When NbV3Mo (C2/m) is calculated with r²SCAN, the magnetisation is 0.047 T and the spin polarisation at Fermi level is 10 %.
When Sr2LaZn2As4 (C2/m) is calculated with r2SCAN+rVV10, the plasma frequency is 2.37 eV, the rms Fermi velocity is 4.40 ×10⁵ m/s, the resistivity times mean free path is 45.1 ×10⁻¹⁶ Ω m², the lowest plasma frequency is 0.27 eV, the highest plasma frequency is 3.53 eV and the resistivity times mean free path along best axis is 23.8 ×10⁻¹⁶ Ω m².
When NbRh2 (Pnma) is calculated with r²SCAN, the states at the Fermi level is 0.68 per eV per atom.
We ran r2SCAN+U+rVV10 on Ti3AtCl7 (Cm) and found that its electrons per atom (filled shells, Ti 3d) is 2.5, its band centre from the valence band top (filled shells, Ti 3d) is -2.53 eV, its electrons per atom (filled shells, At 6p) is 5.1, its band centre from the valence band top (filled shells, At 6p) is -2.76 eV, its electrons per atom (filled shells, Cl 3p) is 5.5 and its band centre from the valence band top (filled shells, Cl 3p) is -4.07 eV.
When CoNiPt2 (P4/mmm) is calculated with r²SCAN, the absorption of a small sphere in water (400 to 700 nm) is 12 μm²/μm³ and the absorption of a small sphere in water (700 to 1350 nm) is 3.9 μm²/μm³.
We ran r²SCAN on Ir2Si (Pnma) and found that its interband ε2 (3 eV) is 18 and its interband ε2 (5 eV) is 11.
We ran r²SCAN on Ag6Zn7 (R-3m) and found that its absorption of a small sphere in water (400 to 700 nm) is 11 μm²/μm³ and its absorption of a small sphere in water (700 to 1350 nm) is 3.3 μm²/μm³.
We ran r2SCAN+rVV10 on CaSnSe2F (P4/nmm) and found that its mean Bader basin volume (Ca) is 12.4 Å³, its mean Bader basin volume (Sn) is 21.1 Å³, its mean Bader basin volume (Se) is 32.4 Å³ and its mean Bader basin volume (F) is 12.7 Å³.
When AgRhO3 (Pmma) is calculated with r²SCAN, the bulk modulus is 161 GPa.
When Ba2ZrTiO6 (Fm-3m) is calculated with r²SCAN, the electrons per atom (filled shells, Ba 5p) is 5.9, the band centre from the valence band top (filled shells, Ba 5p) is -10.33 eV, the electrons per atom (filled shells, Zr 4d) is 1.9, the band centre from the valence band top (filled shells, Zr 4d) is -2.84 eV, the electrons per atom (filled shells, Ti 3d) is 2.0 and the band centre from the valence band top (filled shells, Ti 3d) is -2.87 eV.
We ran r²SCAN on BiSnTaO6 (P-31c) and found that its energy of formation is -2.2 eV/atom.
When Ca3Rh4Al12 (P63/mmc) is calculated with r²SCAN, the interband ε2 (0.5 eV) is 47, the interband ε2 (0.75 eV) is 45, the interband ε2 (1 eV) is 32, the interband ε2 (1.25 eV) is 22, the interband ε2 (1.5 eV) is 17 and the interband ε2 (2 eV) is 14.
When K2CrS4 (Pnma) is calculated with r2SCAN+rVV10, the nearest neighbours (Cr–S) is 2.06 Å and the nearest neighbours (K–S) is 3.10 Å.
When MgCu4Al8 (I4/mmm) is calculated with r²SCAN, the field gradient Vzz (Mg) is -0.29 ×10²¹ V/m², the field gradient's asymmetry (Mg) is 0.00, the quadrupole coupling size (Mg) is 1.40 MHz, the highest NQR line (Mg) is 0.421 MHz, the field gradient Vzz (Cu) is -2.02 ×10²¹ V/m² and the field gradient's asymmetry (Cu) is 0.20.
We ran r²SCAN on IrSi4P4 (P1) and found that its states at the Fermi level is 0.38 per eV per atom.
When Zr12Zn3Al (P4/mmm) is calculated with r²SCAN, the nearest neighbours (Zr–Zn) is 3.06 Å, the nearest neighbours (Zr–Zr) is 3.06 Å and the nearest neighbours (Zr–Al) is 3.08 Å.
When Mg5CrRh6 (Immm) is calculated with r²SCAN, the energy of formation is -0.4 eV/atom.
When La6Pd5Pt (Immm) is calculated with r²SCAN, the colour CIELAB (L*) is 77, the colour CIELAB (a*) is -7, the colour CIELAB (b*) is 4 and the colour CIELAB (C*) is 8.
When TbIrGe (Pnma) is calculated with r²SCAN, the nearest neighbours (Ir–Ge) is 2.54 Å and the nearest neighbours (Tb–Ge) is 2.98 Å.
We ran r2SCAN+U on Sc3TiO6 (P-1) and found that its mean electron mass is 3.80 m_e.
When MnFeAl (I4mm) is calculated with r²SCAN, the interband ε2 (3 eV) is 11 and the interband ε2 (5 eV) is 6.8.
When Ca2Rh4SbAs3 (P-4m2) is calculated with r²SCAN, the plasma frequency is 3.50 eV, the rms Fermi velocity is 4.18 ×10⁵ m/s, the resistivity times mean free path is 17.9 ×10⁻¹⁶ Ω m², the lowest plasma frequency is 1.87 eV, the highest plasma frequency is 4.07 eV and the resistivity times mean free path along best axis is 13.4 ×10⁻¹⁶ Ω m².
We ran r²SCAN on ZrMnRh2 (Fm-3m) and found that its net moment is 1.2 μB/atom.
When Ba2YInTe5 (Cmc21) is calculated with r2SCAN+rVV10, the electrons per atom (filled shells, Ba 5p) is 6.0, the band centre from the valence band top (filled shells, Ba 5p) is -12.97 eV, the electrons per atom (filled shells, Y 4d) is 1.8, the electrons per atom (filled shells, In 5s) is 1.1, the band centre from the valence band top (filled shells, In 5s) is -6.00 eV and the electrons per atom (filled shells, In 5p) is 1.8.